DFT results

Q: What does r2SCAN give for Hf2CuGa3 (Cm)?
A: The ratio of the second-largest to the largest principal plasma energy is 0.82, the flat-surface solar absorptance is 47 %, the visible light transmittance of a film 10 nm thick is 26 %, the LSPR quality factor −ε′/ε″ (λ = 633 nm) is 0.00, the reflectance R at λ = 633 nm is 48 % and the reflectance difference between polarizations at 633 nm is 5 points.